Calculated properties

According to r2SCAN, PtPd₃Cu₃ (0001) (R3̄) (8.7 Å film) has a surface energy of 1.6 J/m².
According to r2SCAN, a neutral vacant O site (Va_O) in rhombohedral perovskite LaCoO₃ (40-atom cell) has a largest shift of a host atom of 0.184 Å.
According to r2SCAN, RuFeIrSi (110) (F4̄3m) (4.2 Å film) has a net magnetic moment of 1.1 μB per atom.
At the SevenNet-0 (machine-learned potential) level, a Sc-for-Y substitution (Sc_Y) in YAG (Y₃Al₅O₁₂) (Ia3̄d) (1 in 12) shows a substitution energy of 0.6 eV.
At the PBEsol level, a neutral Na antisite on the Al site (Na_Al) in NaAlPb₂O₆ (R3) (40-atom cell) shows a net spin moment of the cell of 2 μB and a largest spin moment on one atom of 0.335 μB.
According to PBEsol, Cu substituting for Al in Fe3Al (Fm-3m) (1 in 8) has a density of states within about 0.4 eV of the Fermi level of 1.091 states/eV per atom, a spin polarisation near the Fermi level of -18.56 %, a net spin moment of the cell of 47.06 μB and a largest spin moment on one atom of 2.322 μB.
At the r2SCAN+D3(BJ) level, OsO₂Br₂ (Fmmm) shows a lattice constant a of 5.245 Å, a lattice constant b of 5.247 Å, a lattice constant c of 15.03 Å, a density of 6.137 g/cm³, a mean distance to the nearest neighbour of 2.112 Å and a mean distance from Br to its nearest neighbour of 2.499 Å.
At the M08-HX level, In₃Al₃As₄Sb₂ (Cm) shows a theoretical widest gap near the Fermi level of 3.121 eV and a theoretical gap between filled and empty levels of 3.121 eV.
According to HSE06, a Sn-for-In substitution (Sn_In) (site 3 of 3) in In₃AlP₂Sb₂ (Pm) (1 in 12) has a theoretical widest gap near the Fermi level of 0.422 eV and a theoretical gap between filled and empty levels of 0.000 eV.
At the vdW-DF2 level, a neutral vacant Nb site (Va_Nb) (next to 14 Nb) in Nb₅Au₂ (I4/mmm) (35-atom cell, Nb-rich) (remark: doubtful: it includes the strain energy of another functional's geometry) shows a formation energy of 3.0 eV.
According to PBEsol, VW (Imma) has a density of states within about 0.2 eV of the Fermi level of 0.812 states/eV per atom and a mean Fermi velocity of 4.750 10⁵ m/s.
According to HSE06, Pd substituting for Ni (8-fold site) in Y2Ni3TiGe4 (P-4m2) (1 in 12) has a density of states within about 0.4 eV of the Fermi level of 0.327 states/eV per atom.
At the MACE-MPA-0 (machine-learned potential) level, trirutile WV₂O₆ (100) (9.3 Å film) shows a surface energy of 1.1 J/m².
At the HSE06 level, CrN (I4/m) (remark: doubtful: the cells may differ in a second way, such as a distortion that only some of them made, so their differences needn't come from the stated change) shows a density of states within about 0.4 eV of the Fermi level of 0.443 states/eV per atom.
According to r2SCAN+rVV10, La₂PtSn₂ (010) (C2/m) (4.6 Å film) has a density of states within about 0.2 eV of the Fermi level of 0.654 states/eV per atom.
At the PET-MAD-S 1.6 (machine-learned potential) level, Ru₇Ir₅ (P3m1) shows an elastic constant C44 of 115.8 GPa and a Poisson's ratio (Hill average) of 0.265.
At the PBEsol level, Rh₂Sn (001) (Pnma) (8.0 Å film) shows a theoretical band gap of 0.0 eV.
At the vdW-DF-cx level, LaYRu₂Si₂ (P4mm) shows a density of states within about 0.4 eV of the Fermi level of 0.650 states/eV per atom.
According to LDA, a neutral vacant As site (Va_As) in InB₃P₂As₂ (Amm2) (72-atom cell) has a density of states within about 0.4 eV of the Fermi level of 0.140 states/eV per atom.
According to HSE06, a Hf-for-Ca substitution (Hf_Ca) in CaRuZn (C2/m) (1 in 12) (remark: doubtful: the cell isn't fully relaxed) has a density of states within about 0.4 eV of the Fermi level of 0.459 states/eV per atom.
According to GW (G₀W₀@PBE), a nanosheet of ZrSn₂S₆ (P3̄1m) (3 layers) has a theoretical band gap of 2.0 eV.
At the r2SCAN level, a Sb-for-Si substitution (Sb_Si) in ilmenite-type ZnSiO₃ (R3̄) (1 in 8) shows a net spin moment of the cell of 1 μB and a largest spin moment on one atom of 0.192 μB.
At the r2SCAN level, Al₂Ge₂O₇ (010) (P2₁/c) (14.4 Å film) shows an ionization potential of 8.2 eV.
According to HSE06, Nb₈Ir (001) (Fmmm) (13.7 Å film) has a density of states within about 0.2 eV of the Fermi level of 0.739 states/eV per atom.